We ran r²SCAN+U on Bi$_{4}$Co$_{6}$O$_{19}$ in R3, no. 146 and found that its Bi 6s partial density of states at the Fermi level per eV per Bi atom is 0.13, its Bi 6p partial density of states at the Fermi level per eV per Bi atom is 0.016, its Co 3d partial density of states at the Fermi level per eV per Co atom is 0.19 and its O 2p partial density of states at the Fermi level per eV per O atom is 0.22.